| compound | space group | system | method | remark | result | expt. |
|---|---|---|---|---|---|---|
| SrCaHgF6 | No. 44 | - | DFT (r2SCAN) | without LO-TO splitting | top optical phonon 363 cm-1 | - |
| GeSi2 | No. 119 | - | DFT (PBEsol) | - | calculated band gap 0.4 eV | - |
| rock-salt MgSe | No. 225 | - | r2SCAN+D3(BJ) | - | mean electronic relative permittivity 5.758; long-wavelength refractive index (mean over directions) 2.400; birefringence (extraordinary less ordinary index) 0.000 | electronic permittivity 5.9 (rock salt), refractive index 2.48 (halite type, at 589 nm) |
| Mg2ScPd3 | No. 123 | -1.5% uniaxial deformation along [110] | AM05 | - | calculated band gap 0.0 eV | - |